Ba4Sb3 (I-43d) by r2SCAN meta-GGA => a 10.52 Å
tetragonal Ag2Pd5Te (I4mm), neutral vacant Te site, supercell size: 32 atoms, reference: pure elements by PET-MAD-S 1.6 (machine-learned potential) => formation energy 3.25 eV
Sc4GaC2Sb (P-6m2), neutral Sb vacancy, 32-atom cell, from the pure elements by DFT-LDA (remark: doubtful: it includes the strain energy of another functional's geometry) => formation energy 1.78 eV
Ag2In2GeSe6 (Cc), V substituting for Ge, 1 in 4 by HSE06 hybrid DFT => calculated widest band gap in the vicinity of the Fermi level 1.467 eV, calculated occupied-unoccupied gap 1.467 eV, net magnetic moment of the simulation cell (spin only) 1 μ_B, largest local magnetic moment (spin contribution) 1.096 μ_B [experimental value: undoped Ag2In2GeSe6 (Cc): optical gap = 1.55 eV (single crystal, 300 K)]